crystal & symmetry & case & theory & remark & result \\
\hline
fcc ruthenium & - & (111) plane strained biaxially by -1% & MACE-MPA-0 (machine-learned potential) & - & ΔE vs. the undeformed cell 6.988 meV atom⁻¹; average in-plane normal stress (+ tensile, − compressive) -8.165 GPa \\
Au$_{2}$C$_{2}$N$_{2}$OS & No. 6 & - & PBEsol+D3 & doubtful & hole effective mass m$_{h}$* harmonically averaged over directions 0.949 m0 \\
MgTaCo4Ga2 & P4/mmm & +2.25% uniaxial strain along [110] & r2SCAN meta-GGA & - & cell length a 4.191 angstrom; unit-cell parameter c 5.731 angstrom; ρ$_{calc}$ 9.578 g/cm³; mean NN distance 2.534 angstrom; minimum first-shell distance around Mg 2.549 angstrom; d$_{max}$ from Mg to its first coordination shell 2.549 angstrom \\
AlO$_{2}$SY & No. 99 & - & LAK & - & strong-absorption onset (α = 10 μm⁻¹) 5.194 eV; R at 589 nm 12.72 %; refractive index at 589 nm 2.109; optical extinction coefficient at a wavelength of 589 nm 0.000; refractive index at 193 nm 2.851; optical extinction coefficient at a wavelength of 193 nm 0.856 \\
AsAu$_{2}$GaSe$_{4}$ & No. 82 & - & r2SCAN meta-GGA & - & average electron effective mass 0.28 m0 \\
AsLiSSe & No. 8 & (100) plane strained biaxially by -1% & HSE06+BSE & - & median optical transition energy 1.652 eV \\
HgPbS$_{2}$ & No. 12 & - & HSE06 hybrid DFT & doubtful & theoretical minimum direct band gap 1.176 eV \\
Mn$_{5}$WZr$_{4}$ & No. 123 & - & rev-vdW-DF2 & - & magnetic moment 0.1 Bohr magnetons per atom \\
AuTiTl$_{2}$ & No. 123 & - & MACE-MPA-0 (machine-learned potential) & - & compression modulus 69 GPa \\
AlCa$_{2}$Ga$_{3}$Zn$_{4}$ & No. 21 & - & DFT (PBEsol) & - & N(E) within ~0.2 eV of E$_{F}$ 0.328 states/eV per atom; Voigt–Reuss–Hill shear modulus 37.72 GPa; aggregate Young's modulus Y (VRH) 94.98 GPa; Voigt-Reuss-Hill Poisson ratio ν$_{VRH}$ 0.259; aggregate compressional wave velocity V$_{P}$ 4.723 km s⁻¹; transverse sound velocity v$_{t}$ of the polycrystalline aggregate 2.693 km s⁻¹ \\
Zr4Ta4SiGe3 & Pm & on the lattice of Zr4Mo4SiGe3 & HSE06 hybrid DFT & - & N(E) within ~0.4 eV of E$_{F}$ 0.399 states/eV per atom \\
Al$_{3}$AsGa$_{2}$Sb$_{4}$ & No. 8 & -2% [010] uniaxial strain & mBJ & - & hole effective mass m$_{h}$* harmonically averaged over directions 0.200 m0 \\
Ag$_{2}$GaIn$_{2}$Sn$_{3}$ & No. 21 & (100) plane strained biaxially by +1% & HSE06 hybrid DFT & doubtful: it relaxed to a cell whose proportions differ from the given one's by over 8% & theoretical energy band gap 0.0 eV \\
Cr$_{5}$Mo$_{2}$ & No. 139 & - & WC & doubtful: it includes the strain energy of another functional's geometry & heat of formation 0.1 eV atom⁻¹ \\
PTi$_{2}$ & No. 62 & - & HSE06 hybrid DFT & - & N(E) within ~0.4 eV of E$_{F}$ 0.538 states/eV per atom \\
As$_{2}$FeN$_{2}$SnTh$_{2}$ & No. 115 & - & rSCAN & - & heat of formation -1.1 eV atom⁻¹ \\
NiPt$_{9}$Ta$_{2}$ & No. 123 & - & SevenNet-0 (machine-learned potential) & - & atomic volume 15 Å³/atom \\
O$_{4}$Pb$_{2}$Ta & No. 139 & - & DFT (PBEsol) & - & N(E) within ~0.2 eV of E$_{F}$ 0.374 states/eV per atom \\
Ag$_{4}$Al$_{5}$Co & No. 123 & - & MACE-MPA-0 (machine-learned potential) & - & compression modulus 93 GPa \\
CdMg$_{2}$S$_{4}$Zn & No. 156 & - & PBEsol+D3(BJ) & - & hole effective mass m$_{h}$* harmonically averaged over directions 0.534 m0 \\
ErGa$_{4}$Ti$_{2}$ & No. 139 & (001) plane strained biaxially by +1% & DFT (PBEsol) & doubtful & N(E) within ~0.2 eV of E$_{F}$ 1.643 states/eV per atom; spin polarisation near the Fermi level -50.02 %; ΔE vs. the undeformed cell 3.570 meV atom⁻¹ \\
Se$_{3}$Sn$_{2}$Sr & No. 71 & -2.4% [010] uniaxial strain & HSE03 & - & theoretical energy band gap 0.8 eV \\
Ni$_{6}$TaV & No. 25 & - & r2SCAN meta-GGA & - & cell length a 4.139 angstrom; unit-cell edge length b 5.013 angstrom; unit-cell parameter c 4.427 angstrom; ρ$_{calc}$ 10.56 g/cm³; mean NN distance 2.460 angstrom; minimum first-shell distance around Ni 2.423 angstrom \\
Fe$_{5}$Si & No. 189 & (0001) plane strained biaxially by +1% & PBEsol+SOC & - & N(E) within ~0.2 eV of E$_{F}$ 1.158 states/eV per atom; largest local spin magnetic moment μ$_{spin}$ 0.977 μ_B; largest orbital moment magnitude on any atom 0.030 μ_B \\